crystal	symmetry	case	functional	remark	formation enthalpy [eV]
VSnS4	P21/c	neutral S vacancy (next to 1 S and 1 V), 24-atom cell, from the pure elements	HSE06 hybrid DFT	doubtful: it includes the strain energy of another functional's geometry	0.06